We ran DFT (r2SCAN) on ScCoRuP2 (I-4m2) and found that its quadrupole coupling size (Co) is 18.3 MHz, its highest NQR line (Co) is 3.93 MHz, its field gradient Vzz (Ru) is 0.13 ×10²¹ V/m², its field gradient's asymmetry (Ru) is 0.00, its quadrupole coupling size (Ru) is 1.44 MHz and its highest NQR line (Ru) is 0.432 MHz.
We ran DFT (r2SCAN) on NbNi12Sb3 (P4/mmm) and found that its net magnetic moment is 0.00 μB/atom.
When La5Ir2Zn5 (C2/m) is calculated with DFT (r2SCAN), the states at Fermi level with spin-orbit coupling is 0.87 per eV per atom and the cohesive energy with spin-orbit coupling is 3.76 eV/atom.
We ran r2SCAN+rVV10 on C₁₆H₆CoN₁₀ (P2₁/c) and found that its bulk modulus is 17 GPa.
When LaNi₉Ge₄ (I4/mcm) is calculated with DFT (r2SCAN), the width of hyperbolic range is 0.00 eV and the mean interband ε2 from 800 to 2500 nm is 42.
When K2B2Se3O10 (Pnma) is calculated with DFT (r2SCAN), the mean electron effective mass is 2.60 m_e.
When HfTiFe₂ (P4/mmm) is calculated with DFT (r2SCAN), the nearest neighbours (Ti–Fe) is 2.58 Å and the nearest neighbours (Hf–Fe) is 2.68 Å.
When La2Mg4NiRh (Amm2) is calculated with DFT (r2SCAN), the mean Bader charge (La) is 1.08 e, the mean Bader charge (Mg) is 0.98 e, the mean Bader charge (Ni) is -2.83 e and the mean Bader charge (Rh) is -3.25 e.
When Sc₅Ni₄Al (P4/mmm) is calculated with DFT (r2SCAN), the mean Bader basin volume (Sc) is 11.2 Å³, the mean Bader basin volume (Ni) is 20.7 Å³ and the mean Bader basin volume (Al) is 24.9 Å³.
When YAcFe2O6 (Cm) is calculated with r2SCAN+U, the nearest neighbours (Fe–O) is 1.99 Å, the nearest neighbours (Y–O) is 2.28 Å and the nearest neighbours (Ac–O) is 2.44 Å.
We ran DFT (r2SCAN) on TaPtB (Cmcm) and found that its nearest neighbours (B–B) is 1.80 Å, its nearest neighbours (Pt–B) is 2.29 Å and its nearest neighbours (Ta–B) is 2.42 Å.
When Pd8InSb2 (Cm) is calculated with DFT (r2SCAN), the mean Bader basin volume (Pd) is 17.1 Å³, the mean Bader basin volume (In) is 16.1 Å³ and the mean Bader basin volume (Sb) is 17.0 Å³.
We ran DFT (r2SCAN) on Ba₂Ni₂Ag (Immm) and found that its elastic constant (C11) is 81.1 GPa, its elastic constant (C12) is 24.7 GPa, its elastic constant (C13) is 26.0 GPa, its elastic constant (C22) is 21.0 GPa, its elastic constant (C23) is 19.9 GPa and its elastic constant (C33) is 69.3 GPa.
We ran DFT (r2SCAN) on Ti₂NbAu (P4/mmm) and found that its bulk modulus is 149 GPa.
We ran r2SCAN+rVV10 on Ba₃Au₂ (R3̄m) and found that its reflectance (450 nm) is 72 %, its reflectance (550 nm) is 68 %, its reflectance (633 nm) is 68 % and its reflectance (650 nm) is 68 %.
We ran DFT (r2SCAN) on Na₂MnRh₂S₆ (C2/m) and found that its gap slope with pressure is 26.0 meV/GPa, its calculated gap slope with log volume is -1.27 eV, its calculated least direct gap slope with log volume is -1.19 eV, its log moment slope with log volume is 0.42 and its hydrostatic bulk modulus is 49.0 GPa.
When Ra2Mn2OSe2F2 (I4/mmm) is calculated with DFT (r2SCAN), the volume is 21.0 Å³/atom.
When tricalcium tungstate (R3̄) is calculated with DFT (r2SCAN), the mean Bader basin volume (Ca) is 12.0 Å³, the mean Bader basin volume (W) is 8.6 Å³ and the mean Bader basin volume (O) is 15.7 Å³.
When BiZnIn2O6 (R3) is calculated with hybrid DFT (HSE06), the sizes of the largest moments within atomic spheres (O) is 0.17 μB and the sizes of the largest moments within atomic spheres (Bi) is 0.11 μB.
When Zr₂CoIrSb₂ (Pm) is calculated with DFT (r2SCAN), the bulk modulus is 152 GPa.
When C₁₄H₁₆O₃S (P1̄) is calculated with r2SCAN+rVV10, the electron mass (along a) is 2.5 m_e.
When MgGaAlTe₂Se₂ (P1) is calculated with r2SCAN+rVV10, the elastic constant (C24) is -7.0 GPa, the elastic constant (C25) is 2.0 GPa, the elastic constant (C26) is 1.1 GPa, the elastic constant (C34) is -5.9 GPa, the elastic constant (C35) is 0.1 GPa and the elastic constant (C36) is -0.3 GPa.
When Ba2SrWO6 (R-3) is calculated with DFT (r2SCAN), the electrons per atom (filled shells, Ba 5p) is 5.9, the band centre from the valence band top (filled shells, Ba 5p) is -10.69 eV, the electrons per atom (filled shells, W 5d) is 3.0, the band centre from the valence band top (filled shells, W 5d) is -3.65 eV, the electrons per atom (filled shells, O 2p) is 5.1 and the band centre from the valence band top (filled shells, O 2p) is -1.62 eV.
We ran DFT (r2SCAN) on CaCr₆S₈ (R3̄) and found that its mean Bader charge (Ca) is 1.60 e, its mean Bader charge (Cr) is 1.18 e and its mean Bader charge (S) is -1.08 e.
We ran r2SCAN+U+rVV10 on CsCaFe₂Cl₈ (C2/m) and found that its net magnetic moment is 0.75 μB/atom.
When Zr₉W₄Ni (P6₃/mmc) is calculated with DFT (r2SCAN), the volume is 20.3 Å³/atom.
We ran r2SCAN+U on Mg₃₀TiVO₃₂ (P4/mmm) and found that its net magnetic moment is 0.02 μB/atom.
We ran DFT (r2SCAN) on Ca₅Mg₄Ga (P4/mmm) and found that its electrons per atom (filled shells, Ga 4s) is 1.7, its band centre from the Fermi level (filled shells, Ga 4s) is -5.70 eV, its electrons per atom (filled shells, Ga 4p) is 3.1 and its band centre from the Fermi level (filled shells, Ga 4p) is -1.31 eV.
When LiAgPu₂S₄ (P2/m) is calculated with DFT (r2SCAN), the nearest neighbours (Li–S) is 2.77 Å, the nearest neighbours (Pu–S) is 2.77 Å and the nearest neighbours (Ag–S) is 2.81 Å.
We ran r2SCAN+U on CuMgPtO₄ (Imma) and found that its field gradient Vzz (Cu) is -23.2 ×10²¹ V/m², its field gradient's asymmetry (Cu) is 0.10, its quadrupole coupling size (Cu) is 124 MHz, its highest NQR line (Cu) is 61.9 MHz, its field gradient Vzz (Mg) is 0.86 ×10²¹ V/m² and its field gradient's asymmetry (Mg) is 0.17.
When AcCuOsO₆ (P1) is calculated with DFT (r2SCAN), the energy above hull is 45 meV/atom, the cohesive energy is 5.37 eV/atom, the density is 7.69 g/cm³ and the formation energy with spin-orbit coupling is -1.749 eV/atom.
We ran DFT (r2SCAN) on NaBaNiH3 (P63/mmc) and found that its electron density of states mass is 1.1 m_e, its effective density of conduction states at 300 K is 3e+19 per cm³, its distance to the next conduction band is 0.00 eV, its hole mass is 2.4 m_e, its hole density of states mass is 4.1 m_e and its effective density of valence states at 300 K is 2.1e+20 per cm³.